Computed values

monoclinic K₃LiSiO₄ (P2₁/c) / DFT-HSE06 / calculated least direct gap 5.53 eV / calculated band gap with spin-orbit coupling 5.53 eV
orthorhombic zinc tin nitride (Pna2₁) / DFT-HSE06 / calculated least direct gap 1.34 eV / calculated band gap with spin-orbit coupling 1.34 eV / calculated least direct gap with spin-orbit coupling 1.34 eV
Na3La2TiS6 (C2/m) / DFT-HSE06 / calculated least direct gap 2.28 eV
Rb2TbHoTe4 (P2/m) / DFT-HSE06 (remark: 4f levels left out) / calculated least direct gap 1.93 eV / calculated band gap with spin-orbit coupling 1.63 eV / calculated least direct gap with spin-orbit coupling 1.63 eV
orthorhombic ZrSnSeS₃ (Pmn2₁) / DFT-HSE06 / calculated least direct gap 1.32 eV / calculated band gap with spin-orbit coupling 0.73 eV / calculated least direct gap with spin-orbit coupling 1.28 eV
trigonal U₂AsON (P3m1) / DFT-HSE06 / calculated least direct gap 1.34 eV
orthorhombic MgFe₂O(PO₄)₂ (Pnma) / r²SCAN+U / calculated least direct gap 2.32 eV
tetragonal CdAu₂I₄ (I4̄) / DFT-HSE06 / calculated least direct gap 1.94 eV / calculated band gap with spin-orbit coupling 1.68 eV / calculated least direct gap with spin-orbit coupling 1.68 eV
KHI (R3m) / DFT-HSE06 / calculated least direct gap 5.49 eV / calculated band gap with spin-orbit coupling 5.15 eV / calculated least direct gap with spin-orbit coupling 5.15 eV
orthorhombic Sr₂HgF₆ (Immm) / DFT-HSE06 / calculated least direct gap 5.05 eV / calculated band gap with spin-orbit coupling 4.87 eV / calculated least direct gap with spin-orbit coupling 4.90 eV
orthorhombic NaAtO₃ (Pnma) / DFT-HSE06 / calculated least direct gap 4.87 eV / calculated band gap with spin-orbit coupling 4.22 eV / calculated least direct gap with spin-orbit coupling 4.29 eV
rhombohedral NaAg₂PuCl₆ (R3̄) / r²SCAN+rVV10 / calculated least direct gap 1.06 eV / calculated band gap with spin-orbit coupling 0.92 eV
monoclinic CaV₄O₈ (C2/m) / DFT-HSE06 / calculated least direct gap 1.80 eV
monoclinic Sr₂EuRhO₆ (P2₁/c) / DFT-HSE06 / calculated least direct gap 0.92 eV
orthorhombic ZnCoRhO₄ (Imma) / DFT-HSE06 / calculated least direct gap 2.53 eV / calculated band gap with spin-orbit coupling 2.52 eV
orthorhombic gadolinium fluoride sulfate (Gd(SO₄)F) (Pnma) / DFT-HSE06 / calculated least direct gap 7.98 eV